Rb3AuTe2 (R-3c) was studied in r2SCAN+rVV10, where its conduction-band effective mass parallel to the ab plane equals 0.66 m_e and its me* along c equals 0.19 m_e.

trigonal Rb2Pb2Ti2O7 (P-3m1) was studied in r2SCAN, where its conduction-band effective mass parallel to the ab plane equals 0.68 m_e and its me* along c equals 0.95 m_e.

Tl2PaBr4Cl2 (C2/m) was studied in r2SCAN+rVV10, where its me*[010] equals 4.7 m_e, its effective mass mn* for electrons 6° away from [10−1] equals 5.8 m_e and its electron effective mass along a direction 25° from the reciprocal axis c* equals 12 m_e.

Within r2SCAN+rVV10, monoclinic C2H8NO6P (P21/c) is found to have a me*[010] of 27 m_e and an electron effective mass along a direction 15° from the reciprocal axis c* of 39 m_e.

monoclinic Tl3Sc2PuTe6 (C2/m) was studied in r2SCAN+rVV10, where its electron effective mass along [100] equals 7.1 m_e, its me*[010] equals 9.6 m_e and its electron effective mass perpendicular to the ab plane equals 36 m_e.

Within r2SCAN+rVV10, CsRb4CuO2Se (P4/mmm) is found to have a conduction-band effective mass parallel to the ab plane of 1.4 m_e and a me* along c of 0.53 m_e.

monoclinic FrAg(NO3)2 (C2/m) was studied in r2SCAN, where its me* along c equals 2.1 m_e and its me*[010] equals 3.8 m_e.

Within r2SCAN+U+rVV10, rhombohedral Mn3VCl8 (R-3m) is found to have a conduction-band effective mass parallel to the ab plane of 2.2 m_e.

Within r2SCAN, monoclinic Ca2ZnF6 (P21/c) is found to have an electron m* at 14° relative to the c axis of 0.57 m_e, an effective mass of conduction electrons along a direction inclined 14° to the reciprocal lattice vector a* of 0.59 m_e and a me*[010] of 0.61 m_e.

rhombohedral Na4NdHo3Te8 (R-3m) was studied in r2SCAN+rVV10, where its conduction-band effective mass parallel to the ab plane equals 0.42 m_e and its me* along c equals 0.67 m_e.

Within r2SCAN+U, monoclinic Li4CoFe3(PO4)4 (Pm) is found to have a me*[010] of 15 m_e.

KCdAsBr6 (P312) was studied in r2SCAN+rVV10, where its conduction-band effective mass parallel to the ab plane equals 1.6 m_e and its me* along c equals 0.92 m_e.